With rev-vdW-DF2, we obtain for NbTaTi4P2 (Amm2) (remark: doubtful: it includes the strain energy of another functional's geometry) an enthalpy of formation of -0.8 eV/atom. Calculations on MgB2F8 (C2/m) with PBEsol+D3(BJ) (remark: doubtful: it includes the strain energy of another functional's geometry) yield an enthalpy of formation of -3.1 eV/atom. With DFT (PBEsol), we obtain for HfFr4Te4 (I-42m) an enthalpy of formation of -1.0 eV/atom. With r²SCAN+D3(BJ), we obtain for an isolated sheet of ordered InTe0.5Se0.5 (Cm) (1 monolayer) an enthalpy of formation of -0.4 eV/atom.